crystal & space group & system & functional & remark & result \\
\hline
Si(111) with each topmost Si atom capped by a single H & - & band of the N-C stretch of CH3 bonded to N (mixed with the C-C stretch of CH3 bonded to C; 3 modes per cell) at the reacting site after the step Si-H* + Hf(NEtMe)4 → Si-Hf(NEtMe)3* + HNEtMe, computational cell 1.2 nm² in area & DFT (PBEsol) & the product may have lower forms & harmonic vibrational frequency (intensity-weighted average) 977 cm⁻¹ \\
gaseous TiHF2⁺ & - & singlet, cation of: difluorohydridotitanium & ωB97X-D3(BJ) & - & ω_1 (harmonic, 6 modes in ascending order) 203 cm⁻¹; ω_2 (harmonic, 6 modes in ascending order) 377 cm⁻¹; ω_3 (harmonic, 6 modes in ascending order) 567 cm⁻¹; ω_4 (harmonic, 6 modes in ascending order) 864 cm⁻¹; ω_5 (harmonic, 6 modes in ascending order) 908 cm⁻¹; ω_6 (harmonic, 6 modes in ascending order) 1963 cm⁻¹ \\
4H-silicon carbide & P63mc, No. 186 & C(i)-Ga(Si), 4H polytype, charge +1, Cs symmetry, local vibrational mode: the only one, mainly a stretch of C-C & PBEsol at r2SCAN's lattice & - & harmonic vibrational frequency 1802 cm⁻¹ \\
β-Si3N4(0001) with 6.0 NH2 and 6.0 NH per nm² & - & band of the rock of NH2 bonded to two Si (one mode per cell) at the reacting site after the step N-MoCl4* + NH3 → N-MoCl3(NH2)* + HCl (earlier: MoCl5 binds at N-H and loses Cl as HCl; one surface proton had also moved), 1.5 nm² cell & rev-vdW-DF2 & such values missed their lab check in r2SCAN+rVV10; the product may have lower forms; less sure, as it couples to atoms that were held & harmonic frequency 770 cm⁻¹ \\
gaseous YF2 & - & name: yttrium difluoride & ωB97X-D3(BJ) & - & ω_1 (harmonic, 3 modes in ascending order) 125 cm⁻¹; ω_2 (harmonic, 3 modes in ascending order) 594 cm⁻¹; ω_3 (harmonic, 3 modes in ascending order) 599 cm⁻¹ \\
α-quartz SiO2 & P3221 & C on Si's site next to Zr on Si's site, charge 0, C1 symmetry, local vibrational mode: the 5th highest of 5, mostly of atoms other than the defect's C, in a phonon gap & r2SCAN meta-GGA & its lab check passed, but had no case like this; the structure may be metastable in r2SCAN; may lie within the host's longitudinal optical band & harmonic vibrational frequency 907 cm⁻¹; harmonic LVM frequency (defect carbon as ¹³C instead of ¹²C) 904 cm⁻¹ \\
hydroxylated m-HfO2(-111) with 2.3 terminal and 2.3 bridging OH groups per nm² & - & band of the antisymmetric C-H stretch of CH2 bonded to C and Zn (one mode per cell) at the reacting site after the step O-H* + ZnEt2 → O-ZnEt* + C2H6, computational cell 1.3 nm² in area & rev-vdW-DF2 & such values missed their lab check in r2SCAN+rVV10; the product may have lower forms & harmonic frequency 2988 cm⁻¹ \\
hydroxylated MgO(111), with 13.1 bridging OH per nm² & - & band of the O-H stretch of weakly hydrogen-bonded OH bonded to three Mg (3 modes per cell) at the reacting site after the step O-H* + SiMe3(NMe2) → O-SiMe3* + HNMe2, computational cell 0.9 nm² in area & DFT (PBEsol) & such values missed their lab check in r2SCAN+rVV10; the product may have lower forms & harmonic vibrational frequency (intensity-weighted average) 3814 cm⁻¹ \\
gaseous AsHCl2⁻ & - & doublet, anion of: dichloroarsine & ωB97X-D3(BJ) & - & ω_1 (harmonic, 6 modes in ascending order) 56 cm⁻¹; ω_2 (harmonic, 6 modes in ascending order) 125 cm⁻¹; ω_3 (harmonic, 6 modes in ascending order) 193 cm⁻¹; ω_4 (harmonic, 6 modes in ascending order) 245 cm⁻¹; ω_5 (harmonic, 6 modes in ascending order) 866 cm⁻¹; ω_6 (harmonic, 6 modes in ascending order) 2270 cm⁻¹ \\
rhombohedral perovskite lanthanum aluminum oxide & - & Va(La)-N(O), charge +2, C1 symmetry, local vibrational mode: the 3rd highest of 3 found about its light atoms & r2SCAN meta-GGA & its lab check passed, but had no case like this; the structure may be metastable in r2SCAN; further local modes may be missing & harmonic vibrational frequency 891 cm⁻¹; harmonic LVM frequency (defect nitrogen as ¹⁵N instead of ¹⁴N) 887 cm⁻¹ \\
zinc-blende gallium(III) arsenide & - & O(i) defect, charge 0, C1 symmetry, local vibrational mode: the highest of 2, an asymmetric As-O-Ga stretch & HSE06 at r2SCAN's lattice & - & harmonic frequency calculated in the 64-atom host supercell with one k-point 859 cm⁻¹ \\
gaseous HfCl2⁻ & - & doublet, anion of: hafnium dichloride & ωB97X-D3(BJ) & - & ω_1 (harmonic, 4 modes in ascending order) 45 cm⁻¹; ω_2 (harmonic, 4 modes in ascending order) 46 cm⁻¹; ω_3 (harmonic, 4 modes in ascending order) 307 cm⁻¹; ω_4 (harmonic, 4 modes in ascending order) 321 cm⁻¹ \\
pristine Ru(0001) & - & band of the twist of NH2 bonded to N and Ru (mixed with the rock of NH2 bonded to N and Ru; one mode per cell) at the reacting site after the step N2H4 → NHNH2* + H* (N2H4 dissociates at a bond to H), computational cell 1.0 nm² in area & rev-vdW-DF2 & such values missed their lab check in r2SCAN+rVV10; the product may have lower forms & harmonic frequency 1183 cm⁻¹ \\
β-gallia & - & H(i)-Li(Ga), charge -1, at a 4-fold site of Ga, Cs symmetry, local vibrational mode: the 2nd highest of 2, a bend or wag of H across its bond to O & PBEsol at r2SCAN's lattice & may lie within the host's longitudinal optical band & harmonic vibrational frequency 810 cm⁻¹ \\
gaseous SiClBr⁺ & - & doublet, cation of: bromochlorosilylene & ωB97X-D3(BJ) & - & ω_1 (harmonic, 3 modes in ascending order) 157 cm⁻¹; ω_2 (harmonic, 3 modes in ascending order) 464 cm⁻¹; ω_3 (harmonic, 3 modes in ascending order) 686 cm⁻¹ \\
gaseous ScBr3⁺ & - & doublet, cation of: scandium tribromide & ωB97X-D3(BJ) & - & ω_1 (harmonic, 6 modes in ascending order) 45 cm⁻¹; ω_2 (harmonic, 6 modes in ascending order) 51 cm⁻¹; ω_3 (harmonic, 6 modes in ascending order) 140 cm⁻¹; ω_4 (harmonic, 6 modes in ascending order) 245 cm⁻¹; ω_5 (harmonic, 6 modes in ascending order) 304 cm⁻¹; ω_6 (harmonic, 6 modes in ascending order) 436 cm⁻¹ \\
pristine Cu(111) & - & band of the in-plane vibration of H bonded to three Cu (the higher in wavenumber of 2 such; one mode per cell) at the reacting site after the step aniline → NHPh* + H* (aniline dissociates at a bond to H), computational cell 0.9 nm² in area & r2SCAN+rVV10 & such values missed their lab check in r2SCAN+rVV10; the product may have lower forms & harmonic frequency 836 cm⁻¹; harmonic wavenumber ν̃ of the deuterated analogue (D instead of H) 591 cm⁻¹ \\
cubic indium sesquioxide & - & C(O)-C(O), charge +4, C1 symmetry, local vibrational mode: the 5th highest of 6 found about its light atoms, shared by the defect's C and C & r2SCAN meta-GGA & its lab check passed, but had no case like this; further local modes may be missing & harmonic vibrational frequency 759 cm⁻¹; harmonic vibrational frequency with carbon-13 substituted for both of the defect's carbon-12 atoms 735 cm⁻¹ \\
gaseous GeH2I⁺ & - & singlet, cation of: iodogermyl radical & ωB97X-D3(BJ) & - & ω_1 (harmonic, 6 modes in ascending order) 328 cm⁻¹; ω_2 (harmonic, 6 modes in ascending order) 518 cm⁻¹; ω_3 (harmonic, 6 modes in ascending order) 623 cm⁻¹; ω_4 (harmonic, 6 modes in ascending order) 847 cm⁻¹; ω_5 (harmonic, 6 modes in ascending order) 2246 cm⁻¹; ω_6 (harmonic, 6 modes in ascending order) 2284 cm⁻¹ \\
IGZO (InGaZnO4) & P2/m, No. 10 & Va(Ga)-Si(Ga), Ga and Zn ordered in rows, charge -2, C1 symmetry, local vibrational mode: the 2nd highest of 4 & HSE06 at r2SCAN's lattice & its lab check passed, but had no case like this & harmonic vibrational frequency 865 cm⁻¹ \\
2H-molybdenum(IV) sulfide & - & H(i)-C(S), 2H polytype, at the measured lattice, charge -1, C3v symmetry, local vibrational mode: the 2nd highest of 5, a bend or wag of H across its bond to C, 2-fold degenerate & DFT (PBEsol) & - & harmonic vibrational frequency 811 cm⁻¹ \\
θ-Al2O3 & C2/m & interstitial H next to interstitial H, charge 0, Cs symmetry, local vibrational mode: the 3rd highest of 5, a rattling of H2 mixed with its rotation, which is far from harmonic & HSE06 at r2SCAN's lattice & - & harmonic vibrational frequency 1103 cm⁻¹ \\
gaseous Li(OH) & - & name: hydroxolithium & ωB97X-D3(BJ) & - & ω_1 (harmonic, 4 modes in ascending order) 399 cm⁻¹; ω_2 (harmonic, 4 modes in ascending order) 409 cm⁻¹; ω_3 (harmonic, 4 modes in ascending order) 970 cm⁻¹; ω_4 (harmonic, 4 modes in ascending order) 4042 cm⁻¹ \\
HZO (HfZrO4) & Pc, No. 7 & H(i)-Va(Zr), polar orthorhombic phase, Hf and Zr in alternate (001) planes, charge -3, C1 symmetry, local vibrational mode: the highest of 2, mainly a stretch of O-H & HSE06 at r2SCAN's lattice & - & harmonic vibrational frequency 3787 cm⁻¹ \\
GaN(0001) slab with its topmost Ga atoms present as 75% Ga–NH2 and 25% Ga–NH3 & - & band of the scissor of NH2 bonded to Ga (the 4th highest in wavenumber of 4 such; 3 modes per cell), computational cell 1.0 nm² in area & r2SCAN+rVV10 & the slab has an unscreened polarization field & harmonic vibrational frequency (intensity-weighted average) 1520 cm⁻¹; harmonic wavenumber ν̃ of the deuterated analogue (D instead of H) 1120 cm⁻¹ \\
hexagonal lanthanum(III) oxide & - & N(O)-Ge(La), charge +2, at a 4-fold site of O, C1 symmetry, local vibrational mode: the 3rd highest of 3 found about its light atoms & r2SCAN meta-GGA & its lab check passed, but had no case like this; further local modes may be missing & harmonic vibrational frequency 646 cm⁻¹; harmonic LVM frequency (defect nitrogen as ¹⁵N instead of ¹⁴N) 634 cm⁻¹ \\
gaseous CoOF⁺ & - & quartet, cation of: fluorooxocobalt & ωB97X-D3(BJ) & a ground state's spin is unsure & ω_1 (harmonic, 3 modes in ascending order) 125 cm⁻¹; ω_2 (harmonic, 3 modes in ascending order) 679 cm⁻¹; ω_3 (harmonic, 3 modes in ascending order) 853 cm⁻¹ \\
hafnon (hafnium orthosilicate) & - & H(i)-H(i), charge -2, C2 symmetry, local vibrational mode: the highest of 4, shared by the defect's H and H & HSE06 at r2SCAN's lattice & - & harmonic vibrational frequency 2150 cm⁻¹ \\
clean Ge(001)-(2×1) surface & - & band of the rock of SiH2 bonded to Ge and Si (mixed with the rock of SiH3 bonded to Si; one mode per cell) at the reacting site after the step Si2H6(g) → Si2H5* + H* (at neighbouring atoms of two dimers in one row (bare Ge and bare Ge)), computational cell 2.6 nm² in area & rev-vdW-DF2 & the product may have lower forms & harmonic frequency 326 cm⁻¹ \\
AlN(0001) slab with its topmost Al atoms present as 75% Al–NH2 and 25% Al–NH3 & - & band of the N-H stretch of hydrogen-bonded NH2 bonded to Al (3 modes per cell), computational cell 1.0 nm² in area & r2SCAN+rVV10 & the slab has an unscreened polarization field & harmonic vibrational frequency (intensity-weighted average) 3390 cm⁻¹; harmonic wavenumber ν̃ of the deuterated analogue (D instead of H) 2462 cm⁻¹ \\